Simulation summary

We ran HSE on electrons in DySb in Fm-3m and found that its thermopower S with 1e+18 carriers/cm³ at 600 K is -9 uV/K, its thermopower S with 1e+19 carriers/cm³ at 600 K is -9 uV/K, its thermopower S with 1e+20 carriers/cm³ at 600 K is -10 uV/K and its thermopower S with 1e+21 carriers/cm³ at 600 K is -16 uV/K.

When tantalum diboride (TaB2) in I41/amd is calculated with r²SCAN, the ħω_max is 97 meV.